{"compound": "Ti2CoAl2Si", "space_group": "Cmcm", "system": "(100) surface", "method": "r²SCAN", "surface energy [J/m2]": 2.0}
{"compound": "Hf3Os2Sn2(001) surface", "space_group": "I4/mmm", "method": "r²SCAN", "surface energy [J/m2]": 0.3}
{"compound": "Y4In2Se7", "space_group": "C2/m", "system": "(11-1) surface", "method": "r2SCAN+rVV10", "surface energy [J/m2]": 0.7}
{"compound": "Hf6N(201) surface", "space_group": "Pmma", "method": "r²SCAN", "surface energy [J/m2]": 2.1}